DFT results

- CsXe₃₄I(112̄0) (P6̄m2): r2SCAN+rVV10 ionization potential 3.74 eV
- Sr₃Mg₄ON₄(011̄8) (R3̄m): r²SCAN ionization potential 3.00 eV
- MgAs2O4 (P42/mbc), (201) surface: r2SCAN+U ionization potential 6.02 eV
- LiAg₂SbS₄(110) (Pmn2₁): r2SCAN+rVV10 ionization potential 5.81 eV
- SrSiAs₂(110) (I4̄2d): r2SCAN+rVV10 ionization potential 4.13 eV
- HgIn2TiS6 (I41/amd), (001) surface: r2SCAN+rVV10 ionization potential 6.17 eV
- Tm₂Te₃(100) (Fddd): r²SCAN (remark: 4f levels left out) ionization potential 5.26 eV
- CdInF₃(001) (P4/nmm): r2SCAN+rVV10 ionization potential 4.83 eV